r2SCAN+rVV10 run on Sc2TeO6 [No. 136], non-spin-polarized finished: formation energy = -2.8 eV/atom
r2SCAN run on Nb3V2Ge [C2/m] finished: formation energy = -0.2 eV/atom
r2SCAN+U run on Ni3VO5 [No. 10] finished: formation energy = -1.6 eV/atom
r2SCAN run on SrCoSc2S6 [No. 8] finished: formation energy = -1.7 eV/atom